DFT results

MgCdSi2P4 (I-4, No. 82), mercury substitutional on cadmium (Hg_Cd), substitution level 1/4 by DFT (PBEsol) => substitution energy E_sub 0.41 eV
Ta3Nb5P8 (Amm2), Mo substituting for Nb (site 3 of 4), 1 in 10 by hybrid DFT (HSE06) (remark: doubtful: it includes the strain energy of another functional's geometry) => substitution energy E_sub 0.98 eV
SrNi4O8 (R-3m, No. 166), beryllium substitutional on nickel (Be_Ni) (site 1 of 2), substitution level 1/8 by DFT (PBEsol) => substitution energy E_sub -3.18 eV
BaIrNiSi2 (I-4m2, No. 119), manganese substitutional on iridium (Mn_Ir), substitution level 1/5 by hybrid DFT (HSE06) (remark: doubtful: it includes the strain energy of another functional's geometry) => substitution energy E_sub 2.98 eV
ordered GaP0.25As0.75 (P-4m2, No. 115), tellurium substitutional on phosphorus (Te_P), substitution level 1/4 by r²SCAN+D3(BJ) (remark: doubtful) => substitution energy E_sub 1.45 eV
α-PbO2-type titania, rhodium substitutional on titanium (Rh_Ti), substitution level 1/8 by DFT (r2SCAN) => substitution energy E_sub 7.89 eV
Sc2Cu3Ga (R-3m, No. 166), cadmium substitutional on gallium (Cd_Ga), substitution level 1/4 by DFT (r2SCAN) => substitution energy E_sub 1.29 eV
CdZn7S5Se3 (P3m1, No. 156), nitrogen substitutional on sulfur (N_S) (site 2 of 5), substitution level 1/15 by r²SCAN+D4 => substitution energy E_sub 3.77 eV
Ba3NiO4 (R-3c, No. 167), gallium substitutional on nickel (Ga_Ni), substitution level 1/4 by r²SCAN+rVV10 => substitution energy E_sub -1.03 eV
ordered Hf0.5Ti0.5Te2 (P-3m1, No. 164), arsenic substitutional on tellurium (As_Te) (site 2 of 4), substitution level 1/24 by PET-OMat-S (machine-learned potential) (remark: doubtful: it includes the strain energy of another functional's geometry) => substitution energy E_sub 0.74 eV
TaNbCo3Cu (R3m), W substituting for Ta, 1 in 4 by DFT-LDA (remark: doubtful: it includes the strain energy of another functional's geometry) => substitution energy E_sub 0.70 eV
Ba2IrO4 (I4/mmm, No. 139), lutetium substitutional on barium (Lu_Ba), substitution level 1/10 by vdW-DF2 (remark: doubtful: it includes the strain energy of another functional's geometry) => substitution energy E_sub -0.62 eV
HfZr2TiSe8 (P3m1, No. 156), indium substitutional on zirconium (In_Zr) (site 1 of 2), substitution level 1/8 by optB86b-vdW (remark: doubtful: it includes the strain energy of another functional's geometry) => substitution energy E_sub 3.73 eV
GaSe (P-6m2), Hf substituting for Ga (site 1 of 2), 1 in 16 by TM (remark: doubtful: it includes the strain energy of another functional's geometry) => substitution energy E_sub 1.16 eV
Fe3Co2Pt3Ni4 (Pmm2), Ga substituting for Ni (next to 4 Fe, 2 Ni and 6 Pt), 1 in 16 by DFT (r2SCAN) => substitution energy E_sub -0.41 eV
Ti2InN (R-3m, No. 166), aluminum substitutional on indium (Al_In), substitution level 1/7 by mBEEF (remark: doubtful: it includes the strain energy of another functional's geometry) => substitution energy E_sub -0.30 eV
2H-tungsten disulphide (P63/mmc, No. 194), barium substitutional on tungsten (Ba_W), substitution level 1/8 by DFT (PBEsol) (remark: doubtful: it includes the strain energy of another functional's geometry) => substitution energy E_sub 6.37 eV
alpha-PbO2 (Pbcn), Fe substituting for Pb, 1 in 8 by r²SCAN+rVV10 => substitution energy E_sub -0.31 eV
Cs2KInCl6 (Fm-3m, No. 225), mercury substitutional on indium (Hg_In), substitution level 1/4 by DFT (PBEsol) => substitution energy E_sub 3.71 eV
Ga6Al2P7Sb (P1, No. 1), indium substitutional on aluminum (In_Al) (next to 2 P and 2 Sb), substitution level 1/4 by hybrid DFT (HSE06) => substitution energy E_sub 0.89 eV
Ag3AsSe4 (P-43m, No. 215), silicon substitutional on arsenic (Si_As), substitution level 1/4 by DFT-LDA (remark: doubtful: it includes the strain energy of another functional's geometry) => substitution energy E_sub -1.30 eV
Mg4La2AuAg (Amm2), Sn substituting for Mg (next to 2 Ag, 1 Au, 5 La and 4 Mg), 1 in 16 by DFT (PBEsol) => substitution energy E_sub -0.73 eV
Sc6RuP2 (P31m, No. 157), zirconium substitutional on scandium (Zr_Sc) (11-fold site), substitution level 1/18 by PET-OMat-S (machine-learned potential) => substitution energy E_sub 0.03 eV
Li2MgIr (P-43m, No. 215), cadmium substitutional on magnesium (Cd_Mg) (next to 4 Ir, 4 Li and 6 Mg), substitution level 1/8 by DFT (PBEsol) => substitution energy E_sub 0.38 eV
MAX-phase Mo2GaC, zinc substitutional on gallium (Zn_Ga), substitution level 1/8 by MACE-MPA-0 (machine-learned potential) => substitution energy E_sub 0.33 eV
ScNbC2 (P63/mmc, No. 194), lanthanum substitutional on scandium (La_Sc), substitution level 1/8 by hybrid DFT (HSE06) => substitution energy E_sub 2.36 eV
YSc2N3 (P-3m1, No. 164), zirconium substitutional on scandium (Zr_Sc), substitution level 1/8 by DFT (r2SCAN) => substitution energy E_sub -0.26 eV
Al7N2As5 (Cm, No. 8), cadmium substitutional on aluminum (Cd_Al) (site 4 of 4), substitution level 1/14 by hybrid DFT (HSE06) (remark: doubtful: it includes the strain energy of another functional's geometry) => substitution energy E_sub 1.91 eV
Ba2Ti5O9 (P4/mmm), Sr substituting for Ba, 1 in 4 by MS0 (remark: doubtful: it includes the strain energy of another functional's geometry) => substitution energy E_sub -0.02 eV
YRhGa (Pnma, No. 62), indium substitutional on gallium (In_Ga), substitution level 1/8 by DFT-LDA (remark: doubtful: it includes the strain energy of another functional's geometry) => substitution energy E_sub 0.53 eV
Zr2TiMo3N6 (P312, No. 149), oxygen substitutional on nitrogen (O_N), substitution level 1/18 by r²SCAN+D3(BJ)-ATM (remark: doubtful: the cells may differ in a second way, such as a distortion that only some of them made, so their differences needn't come from the stated change) => substitution energy E_sub -1.98 eV
Ag2HPO4 (silver hydrogen phosphate) (P3112, No. 151), lithium substitutional on silver (Li_Ag) (5-fold site), substitution level 1/6 by DFT (PBEsol) => substitution energy E_sub -3.41 eV